Calculations on an O atom (in CHO2; bonded to C, and to La of the surface; accepting an H bond from O) of reacted HCOOH (split into CHO2 (on La) and H (on O)) on hexagonal La₂O₃ with a bare (0001) surface (at a coverage of 0.83/nm²) with r2SCAN ΔSCF on r2SCAN+rVV10 geometries (remark: not checked against measurements; other products may be lower) yield an initial-state term of ΔEB(O 1s) relative to O attached to C in HCOOH gas of -0.55 eV. With r2SCAN ΔSCF on r2SCAN+rVV10 geometries, we obtain for an O atom (in C4H10O2Sb; bonded to C and Sb) of the adsorbed product of the step O-H* + Sb(OEt)3 → O-Sb(OEt)2* + EtOH on α-cristobalite SiO2(101) with 4.9 single silanols per nm² (coverage 0.61 per nm²) (remark: its lab check passed, but had no case like this; the product may have lower forms) an initial-state contribution to the O 1s core-level shift relative to the substrate peak of -0.53 eV. With r2SCAN ΔSCF on r2SCAN+rVV10 geometries, we obtain for a surface O atom (bonded to 2 Hf, and to O of the adsorbate; level with the adsorbate-free surface's top heavy atom) beside adsorbed atomic O on fluorinated m-HfO₂(001) with 7.6 bridging F/nm² (at a coverage of 0.95/nm²) (remark: its lab check passed, but had no case like this; one of several forms of this termination; the surface is metastable, as it has a lower form) an initial-state contribution to the O 1s core-level shift relative to the substrate peak of 1.42 eV. With PBEsol ΔSCF on HSE06 geometries, we obtain for an O atom (bonded to 2 Si at 1.65 to 1.67 Å with an angle of 170°; 1.4 Å from the defect's centre; 2.5 Å into the amorphous Si4O5N2 from the interface) at an O vacancy with added F (charge 0; spin moment 1 μB; 2.1 Å into the amorphous Si4O5N2 from the interface) in a stack of Si₄O₅N₂ on (001)-oriented Si (remark: atoms' shifts narrowly missed their lab check; one small model of the interface) an initial-state O 1s CLS vs. the mean line of the defect-free a-Si₄O₅N₂ interior of 0.63 eV and a final-state contribution to the O 1s core-level shift relative to the mean line inside defect-free amorphous Si₄O₅N₂ of -0.37 eV. With r2SCAN ΔSCF on r2SCAN+rVV10 geometries, we obtain for a surface O atom (bonded to Zn, and to W of the adsorbate; 0.2 Å above the adsorbate-free surface's top heavy atom) beside the adsorbed product of the step O-H* + WF6 → O-WF5* + HF on ZnO(101̄0) (wurtzite), hydroxylated, with 3.0 terminal OH/nm², 3.0 bridging OH/nm² and 3.0 H₂O/nm² (at a coverage of 0.75/nm²) (remark: its lab check passed, but had no case like this; the product may have lower forms) an initial-state contribution to the O 1s core-level shift relative to the substrate peak of 1.15 eV.